| compound | symmetry | method | remark | result | expt. |
|---|---|---|---|---|---|
| SrMg2AuGe | I4mm | DFT (r2SCAN) | - | mean atomic volume 23.3 Å³ per atom | - |
| C15H8Br2O3 | P-1 | r²SCAN+rVV10 | - | H–O nearest-neighbor distance 1.00 angstrom; C–H nearest-neighbor distance 1.08 angstrom; C–O nearest-neighbor distance 1.26 angstrom; d_NN(C–C) 1.38 angstrom; C–Br nearest-neighbor distance 1.90 angstrom | - |
| Mg5RhAu2In2 | P4/mbm | DFT (r2SCAN) | - | unscreened Drude plasma frequency ħω_p 5.77 eV; lowest-energy plasmon 10.25 eV; −ε_1/ε_2 at 633 nm 1.0; solar absorptance of an opaque sample 21 %; VLT (10 nm film) 23 %; width of the energy range where the principal components of Re ε differ in sign 0.00 eV | - |
| Zr4AlSn | I422 | DFT (r2SCAN) | - | Im ε_inter at ħω = 3 eV 11; Im ε_inter at ħω = 5 eV 9.9 | - |
| BiCu3S3 | P212121 | DFT (r2SCAN) | - | calculated electronic band gap 1.00 eV | band gap = 1.2 eV (wittichenite) |
| Mg2ZrIn5 | I4/mmm | DFT (r2SCAN) | - | Im ε_inter at ħω = 0.5 eV 94; Im ε_inter at ħω = 0.75 eV 77; Im ε_inter at ħω = 1 eV 40; Im ε_inter at ħω = 1.25 eV 32; Im ε_inter at ħω = 1.5 eV 26; Im ε_inter at ħω = 2 eV 27 | - |
| Ni7Zn2Ga3 | Fmmm | DFT (r2SCAN) | - | 450 nm reflectance 41 %; 550 nm reflectance 57 %; 633 nm reflectance 63 %; 650 nm reflectance 63 % | - |
| Zr3C2S | P63/mmc | DFT (r2SCAN) | - | abs. cross section per particle volume (small sphere in water, 400–700 nm) 19 μm²/μm³; abs. cross section per particle volume (small sphere in water, 700–1350 nm) 6.7 μm²/μm³ | - |
| RbLiTl2Te2 | Pmc21 | r²SCAN+rVV10 | - | mean atomic volume 34.7 Å³ per atom | - |
| LaYNi | P21/m | DFT (r2SCAN) | - | bulk modulus B_0 38 GPa | - |
| Pt6AlSn | P4/mmm | DFT (r2SCAN) | - | unscreened Drude plasma frequency ħω_p 2.81 eV; minimum unscreened plasma energy over polarizations 2.72 eV; lowest-energy plasmon 18.79 eV; solar absorptance of an opaque sample 41 %; VLT (10 nm film) 11 %; width of the energy range where the principal components of Re ε differ in sign 0.00 eV | - |
| MgCuSi2As4 | I-4 | DFT (r2SCAN) | metallic, and in good metals electrons carry most of the heat | B/G 3.23; P-wave velocity V_P 4.90 km s⁻¹; transverse sound velocity 2.30 km s⁻¹; mean sound speed 2.58 km s⁻¹; Debye temperature 275 K; κ_ph,min 0.67 W/m-K | - |
| BaAsTeO6 | P312 | hybrid DFT (HSE06) | - | size of the largest magnetic moment inside any tellurium atomic sphere 0.14 Bohr magnetons; size of the largest magnetic moment inside any oxygen atomic sphere 0.12 Bohr magnetons | - |
| C4H8CaO10P2 | P2/c | r²SCAN+rVV10 shifted to the HSE06 gap | - | refractive index in the long-wavelength limit 1.60; high-frequency dielectric constant ε_∞ 2.55; n(589 nm) 1.61; zero-frequency electronic birefringence Δn(0) 0.096; optical anisotropy Δn (589 nm) 0.100; Abbe no. 69 | - |
| Sn3Te2Cl2 | C2/m | r²SCAN+rVV10 | - | density of states effective mass of holes 0.70 m_0; effective density of states for holes at T = 300 K 1.5e+19 per cm³; splitting of the top two valence bands 0.94 eV | - |
| BaCuFeCmO5 | P4mm | r²SCAN+U | - | mean Bader atomic volume of barium 22.2 Å^3; mean Bader atomic volume of copper 9.9 Å^3; mean Bader atomic volume of iron 8.7 Å^3; average QTAIM atomic volume of Cm 16.0 Å^3; mean Bader atomic volume of oxygen 12.5 Å^3 | - |
| Ti2Pd4Zn3 | C2/m | DFT (r2SCAN) | - | mean atoms-in-molecules (AIM) charge on Ti 1.48 e; mean atoms-in-molecules (AIM) charge on Pd -0.82 e; mean atoms-in-molecules (AIM) charge on Zn 0.11 e | - |
| SrMg5Al2 | Immm | DFT (r2SCAN) | - | mean Bader atomic volume of strontium 23.0 Å^3; mean Bader atomic volume of magnesium 13.0 Å^3; mean Bader atomic volume of aluminum 56.7 Å^3 | - |
| Y2Pt4Zn3Al | P-4m2 | DFT (r2SCAN) | - | Im ε_inter at ħω = 3 eV 8.3; Im ε_inter at ħω = 5 eV 6.0 | - |
| face-centered cubic gadolinium metal | - | DFT (r2SCAN) | - | logarithmic derivative of the magnetic moment with respect to volume 0.10; bulk modulus under hydrostatic loading 33.7 GPa | Gd (P63/mmc): bulk modulus = 38.3 GPa (298 K, isothermal) |
| C12H23NO6 | P1 | r²SCAN+rVV10 | - | B/G 2.21; P-wave velocity V_P 3.90 km s⁻¹; transverse sound velocity 2.07 km s⁻¹; mean sound speed 2.32 km s⁻¹; Debye temperature 340 K; κ_ph,min 1.1 W/m-K | - |
| La3AgO | Pnma | r²SCAN+rVV10 | - | E_form -1.33 eV per atom | - |
| TiRuPtZn | F-43m | DFT (r2SCAN) | - | 450 nm reflectance 56 %; 550 nm reflectance 48 %; 633 nm reflectance 51 %; 650 nm reflectance 52 % | - |
| C6H16F6N2OTi | P-1 | r²SCAN+rVV10 | - | mean atoms-in-molecules (AIM) charge on N -1.08 e; mean atoms-in-molecules (AIM) charge on H 0.23 e; mean atoms-in-molecules (AIM) charge on Ti 2.53 e; mean atoms-in-molecules (AIM) charge on C 0.26 e; mean atoms-in-molecules (AIM) charge on O -1.24 e; mean atoms-in-molecules (AIM) charge on F -0.72 e | - |
| Ba3La2UP6 | C2/m | r²SCAN+rVV10 | - | E_form -1.40 eV per atom | - |
| Sr2Pt4GeSb3 | P-4m2 | DFT (r2SCAN) | - | E_form -0.84 eV per atom | - |
| Ce2ThO6 | Immm | DFT (r2SCAN) | - | Ce 5d PDOS per atom integrated over occupied states 1.3; cerium 5d band centre (filled states only, valence band top at zero) -2.52 eV; Ce 4f PDOS per atom integrated over occupied states 0.9; cerium 4f band centre (filled states only, valence band top at zero) -1.03 eV; Th 6d PDOS per atom integrated over occupied states 1.3; thorium 6d band centre (filled states only, valence band top at zero) -2.58 eV | - |
| K2Sc2HfTe6 | C2/m | r²SCAN+rVV10 | - | Sc quadrupolar coupling magnitude 3.77 MHz; highest NQR transition frequency for Sc 0.805 MHz; electric field gradient V_zz at Hf -3.69 ×10²¹ V/m²; EFG asymmetry (Hf) 0.52; Hf quadrupolar coupling magnitude 301 MHz; highest NQR transition frequency for Hf 62.6 MHz | - |
| InSbO4 (indium antimonate) | Cmmm | DFT (r2SCAN) | - | B/G 2.21; P-wave velocity V_P 6.64 km s⁻¹; transverse sound velocity 3.53 km s⁻¹; mean sound speed 3.94 km s⁻¹; Debye temperature 508 K; κ_ph,min 1.4 W/m-K | - |
| PdAu2Bi4 | C2/m | r²SCAN+rVV10 | - | Im ε_inter at ħω = 0.5 eV 119; Im ε_inter at ħω = 0.75 eV 81; Im ε_inter at ħω = 1 eV 54; Im ε_inter at ħω = 1.25 eV 38; Im ε_inter at ħω = 1.5 eV 29; Im ε_inter at ħω = 2 eV 16 | - |
| Y8Ge3PSe4 | R-3m | DFT (r2SCAN) | - | bare plasma frequency ω_pl 2.83 eV; √⟨v_F²⟩ 6.95 ×10⁵ m/s; product of electrical resistivity ρ and carrier mean free path λ 42.8 ×10⁻¹⁶ Ω m²; smallest intraband plasma frequency 2.74 eV; ω_p,max 2.88 eV; figure of merit ρλ along the optimal transport axis 41.6 ×10⁻¹⁶ Ω m² | - |
| CrNb4C2S4 | P2/m | hybrid DFT (HSE06) | - | calculated electronic band gap 0.00 eV | - |